formula; space group; case; functional; remark; result
As2Se3; P-1; electrons; HSE06 + SOC; -; "Seebeck coefficient at 600 K and a carrier concentration of 1e+18 cm⁻³ -596 uV/K; Seebeck coefficient at 600 K and a carrier concentration of 1e+19 cm⁻³ -398 uV/K; Seebeck coefficient at 600 K and a carrier concentration of 1e+20 cm⁻³ -208 uV/K; Seebeck coefficient at 600 K and a carrier concentration of 1e+21 cm⁻³ -56 uV/K"
KBa4Bi3O; I4/mcm; absolute temperature 300 K; r²SCAN+rVV10; -; "median mean free path of heat carriers 28 nm; median group velocity vg of the heat carriers 1.6 km s⁻¹; median phonon scattering time for heat-carrying modes 16 ps"
AgPd2(PO4)2; Fddd; -; r2SCAN; -; "single-axis rms displacement u_rms (Ag, 298 K) 0.090 Å; single-axis rms displacement u_rms (Pd, 298 K) 0.074 Å; single-axis rms displacement u_rms (P, 298 K) 0.069 Å; single-axis rms displacement u_rms (O, 298 K) 0.095 Å"
LiYF4; I41/a; -; r2SCAN; -; "vibrational free energy F_vib at T = 50 K 54 meV per atom; vibrational free energy F_vib at T = 100 K 53 meV per atom; vibrational free energy F_vib at T = 200 K 43 meV per atom; vibrational free energy F_vib at T = 298 K 25 meV per atom; vibrational free energy F_vib at T = 600 K -70 meV per atom; vibrational free energy F_vib at T = 1000 K -252 meV per atom"
monoclinic InSe; -; -; r2SCAN; -; "phonon-induced slope of Eg(T) at 300 K without thermal expansion -0.55 meV/K; fixed-lattice el-ph contribution to ΔEg(ZPR) -58 meV; electron-phonon renormalization of the band gap at 300 K (fixed lattice) -190 meV"
Mn3TiO8; P63mc; -; r²SCAN+U and HSE06; signs depend on the cell's orientation; "piezoelectric modulus d15 5.2 pC/N; piezoelectric modulus d31 0.8 pC/N; piezoelectric modulus d33 2.7 pC/N"
Cu2Al6O5(BO3)4; Cm; -; r2SCAN; -; "Cu phonon band center 202 cm-1; Al phonon band center 435 cm-1; B phonon band center 919 cm-1; O phonon band center 548 cm-1"
O1-NiO2; P-3m1; at 300 K; r²SCAN+U+rVV10; -; "phonon thermal conductivity along the a axis 420 W/mK; κph ∥ b 420 W/mK; κL,c 5.4 W/mK"
Zn(N3)2; P2_1/c; valence-band holes; HSE06 + SOC; -; "Seebeck coefficient at 900 K and a carrier concentration of 1e+18 cm⁻³ 806 uV/K; Seebeck coefficient at 900 K and a carrier concentration of 1e+19 cm⁻³ 608 uV/K; Seebeck coefficient at 900 K and a carrier concentration of 1e+20 cm⁻³ 410 uV/K; Seebeck coefficient at 900 K and a carrier concentration of 1e+21 cm⁻³ 217 uV/K"
Li(NH3)I; Cmc2_1; -; HSE06; -; "high-frequency dielectric constant 2.76; n 1.66; refractive index anisotropy (Δn) 0.051; normal-incidence reflectance below the band gap 0.062; electronic polarizability 8.35 Å³ per formula unit"
Sc6MoO12; R-3; absolute temperature 300 K; r2SCAN; -; "frequency ω at which the normalized cumulative κL of 100 nm grains reaches 50% 88 cm-1; frequency ω at which the normalized cumulative κL of 100 nm grains reaches 90% 283 cm-1"
Ba(BF4)F; Pmn2_1; valence-band holes; r²SCAN + SOC; The holes are so heavy that they may hop rather than move in bands, which the calculation assumes; "Seebeck coefficient at 300 K and a carrier concentration of 1e+18 cm⁻³ 844 uV/K; Seebeck coefficient at 300 K and a carrier concentration of 1e+19 cm⁻³ 646 uV/K; Seebeck coefficient at 300 K and a carrier concentration of 1e+20 cm⁻³ 447 uV/K; Seebeck coefficient at 300 K and a carrier concentration of 1e+21 cm⁻³ 246 uV/K"
Al2WO6; P-31m; -; r2SCAN; -; "vibrational frequency with the highest IR intensity 397 cm-1; integrated IR intensity (strongest peak) 2993 km/mol; sum of IR intensities 13174 km/mol; highest LO frequency of the IR-active modes 859 cm-1"
CoSeO4·5H2O; P-1; -; r²SCAN+U+rVV10 and HSE06; -; highest LO frequency of the IR-active modes 3668 cm-1
BaPdF4; I4/mcm; holes; r²SCAN + SOC; "The undoped crystal's own electrons and holes change the coefficient by 10 μV/K or more up to 10¹⁸ per cm³ at 900 K, and the second set's often at heavier doping and lower temperature too. Those values hang on the gap, and on giving electrons and holes the same relaxation time. r2SCAN usually makes a gap too narrow. HSE06 gives these bands a gap of 3.75 eV; The holes are so heavy that they may hop rather than move in bands, which the calculation assumes"; "Seebeck coefficient at 300 K and a carrier concentration of 1e+18 cm⁻³ 819 uV/K; Seebeck coefficient at 300 K and a carrier concentration of 1e+19 cm⁻³ 620 uV/K; Seebeck coefficient at 300 K and a carrier concentration of 1e+20 cm⁻³ 422 uV/K; Seebeck coefficient at 300 K and a carrier concentration of 1e+21 cm⁻³ 223 uV/K"
BiScIn2O6; R3; -; r2SCAN; -; "no 2.273; refractive index for light polarized along the c axis 2.206"
pyrochlore Dy2Ru2O7; -; -; r2SCAN; -; "mean on-site interatomic force constant (IFC) for Dy 198 N/m; mean on-site interatomic force constant (IFC) for Ru 447 N/m; mean on-site interatomic force constant (IFC) for O 205 N/m"
AgGeBO4; I-4; -; r2SCAN; signs depend on the cell's orientation; "ionic Pockels tensor component r13^ion -0.19 pm/V; ionic Pockels tensor component r51^ion -0.13 pm/V; ionic Pockels tensor component r63^ion 0.55 pm/V; ionic Pockels tensor component r41^ion -0.07 pm/V"
Sc2O2S; P6_3/mmc; valence-band holes; HSE06 + SOC; -; "Seebeck coefficient at 300 K and a carrier concentration of 1e+18 cm⁻³ 563 uV/K; Seebeck coefficient at 300 K and a carrier concentration of 1e+19 cm⁻³ 368 uV/K; Seebeck coefficient at 300 K and a carrier concentration of 1e+20 cm⁻³ 192 uV/K; Seebeck coefficient at 300 K and a carrier concentration of 1e+21 cm⁻³ 62 uV/K"
InGaO2; R-3m; n-type carriers; r²SCAN + SOC; The undoped crystal's own electrons and holes change the coefficient by 10 μV/K or more up to 10²⁰ per cm³ at 300 K, up to 10²⁰ at 600 K and up to 10²⁰ at 900 K, and the second set's often at heavier doping and lower temperature too. Those values, of which some even have their sign reversed, hang on the overlap, and on giving electrons and holes the same relaxation time. r2SCAN can close a real gap. HSE06 gives these bands a gap of 0.05 eV; "(S²σ/τ)_max at T = 300 K 15 ×10¹⁰ W/(m K² s); (S²σ/τ)_max at T = 600 K 53 ×10¹⁰ W/(m K² s); (S²σ/τ)_max at T = 900 K 100 ×10¹⁰ W/(m K² s)"
In3AsSe3; Pmn2_1; -; r²SCAN+rVV10; -; specific heat cv at 298 K 0.254 kJ/(kg K)
BaPtGe3; I4mm; -; r2SCAN; -; "SC transition temperature (mu star = 0.10) 0.64 K; SC transition temperature (mu star = 0.16) 0.00 K"
NbSeCl3; P2/c; valence-band holes; r²SCAN + SOC; The undoped crystal's own electrons and holes change the coefficient by 10 μV/K or more up to 10¹⁹ per cm³ at 900 K, and the second set's often at heavier doping and lower temperature too. Those values hang on the gap, and on giving electrons and holes the same relaxation time. r2SCAN usually makes a gap too narrow. HSE06 gives these bands a gap of 1.81 eV; "Seebeck coefficient at 600 K and a carrier concentration of 1e+18 cm⁻³ 675 uV/K; Seebeck coefficient at 600 K and a carrier concentration of 1e+19 cm⁻³ 478 uV/K; Seebeck coefficient at 600 K and a carrier concentration of 1e+20 cm⁻³ 282 uV/K; Seebeck coefficient at 600 K and a carrier concentration of 1e+21 cm⁻³ 104 uV/K"
CaAl2S4; Cccm; -; HSE06; -; "high-frequency dielectric constant 4.43; n 2.11; refractive index anisotropy (Δn) 0.107; normal-incidence reflectance below the band gap 0.127; electronic polarizability 19.6 Å³ per formula unit"